* Ti3Ag4C2 (space group P-3m1), (0001) surface, slab: large: r2SCAN adsorption energy of F by r2SCAN -0.12 eV
* CrB-type HfAl (010) (space group #63), slab: large: r2SCAN adsorption energy of F by r2SCAN -1.57 eV
* rhombohedral Ti$_{5}$Au$_{4}$C$_{4}$ (0001) (space group #166), slab: large: r2SCAN adsorption energy of F by r2SCAN 0.75 eV
* Co5Sn11Ru3Te13 (space group P-1), slab: large: r2SCAN adsorption energy of F by r2SCAN -0.85 eV